First-principles data

* monoclinic Nb$_{2}$TaVC$_{2}$ (space group Cm): AM05 (remark: doubtful: it includes the strain energy of another functional's geometry) energy of formation -0.6 eV/atom
* CsNaZn2Sb2 (space group P-3m1): DFT-r2SCAN energy of formation -0.5 eV/atom
* tetragonal Ta$_{2}$MoPd (space group P4/mmm): DFT-r2SCAN energy of formation -0.2 eV/atom
* BaSrFe2S6 (space group Fm-3m): DFT-PBEsol energy of formation -0.9 eV/atom
* MgCd3SeTe3 (space group R3m): vdW-DF-C09 energy of formation -0.5 eV/atom
* orthorhombic TaMo$_{2}$ (space group Cmmm): PET-OMAD-S (machine-learned potential) energy of formation -0.1 eV/atom
* orthorhombic HfSn$_{2}$GeO$_{8}$ (space group Immm): DFT (LDA) (remark: doubtful: it includes the strain energy of another functional's geometry) energy of formation -2.4 eV/atom
* RbLi2InCl6 (space group R-3): DFT-r2SCAN energy of formation -1.9 eV/atom
* cubic Sr$_{2}$AuSb (space group Fm$\bar{3}$m): PET-OMat-S (machine-learned potential) energy of formation -0.9 eV/atom
* tetragonal Cd$_{5}$S$_{2}$Se$_{3}$ (space group I$\bar{4}$m2): DFT-PBEsol energy of formation -0.6 eV/atom
* Pb2AlNbO6 (space group P4/mmm): DFT-HSE06 (remark: doubtful: it includes the strain energy of another functional's geometry) energy of formation -2.1 eV/atom
* orthorhombic TaW$_{3}$Ni$_{2}$ (space group Fmm2): SevenNet-l3i5 (machine-learned potential) energy of formation -0.2 eV/atom
* AgZnAlSe3 (space group Cm): DFT-PBEsol energy of formation -0.6 eV/atom
* tetragonal SrIrFeB$_{2}$ (space group I$\bar{4}$m2): DFT-HSE06 (remark: doubtful) energy of formation -0.2 eV/atom
* trigonal Mo$_{2}$N (space group P$\bar{3}$1m): BLYP (remark: doubtful: it includes the strain energy of another functional's geometry) energy of formation -0.2 eV/atom; vs experiment: Mo2N (phase not stated): formation enthalpy = -19.5 kcal/mol (298 K)
* trigonal Y$_{3}$AuAg$_{2}$ (space group P$\bar{3}$m1): DFT-HSE06 energy of formation -0.5 eV/atom
* Li2CdSiSe4 (space group I-4): PET-MAD-S 1.6 (machine-learned potential) energy of formation -1.0 eV/atom
* Al2Se2Te (space group I41md): PET-OMat-S (machine-learned potential) energy of formation -0.7 eV/atom
* S1 Se1 Te2 Zn4 (space group #38): DFT-HSE06 energy of formation -0.7 eV/atom
* PtNiAl2 (space group Fm-3m): DFT-HSE06 energy of formation -1.0 eV/atom
* monoclinic CsKSn$_{2}$O$_{3}$ (space group C2): DFT-r2SCAN energy of formation -1.6 eV/atom
* orthorhombic Cd$_{2}$Hg$_{2}$ZnSe$_{5}$ (space group Imm2): DFT (LDA) energy of formation -0.4 eV/atom
* monoclinic Cu$_{2}$ZrSeS$_{2}$ (space group Cm): DFT-r2SCAN energy of formation -1.0 eV/atom
* Ba2CuAu (space group P63/mmc): r2SCAN+SOC energy of formation -0.4 eV/atom